wurtzite AlN in P63mc, Be on Al's site next to a vacancy of Al, charge -1, spin 3/2, about Cs symmetry, nucleus: N with 1 Be at 1.76 Å and 2 Al at 1.87 Å, with the most spin by hybrid DFT (HSE06) (remark: a state with opposed spins is lower; the ground state is unsure) => isotropic ¹⁴N hyperfine coupling a 8.39 MHz, axial ¹⁴N hyperfine coupling b (A∥ = a + 2b) 12.0 MHz, quadrupole coupling eQVzz/h of ¹⁴N 5.28 MHz, field-gradient asymmetry η 0.03, net spin on the atom (in its Voronoi cell) 0.789 electrons, net s spin on the atom (in its PAW sphere) 0.019 electrons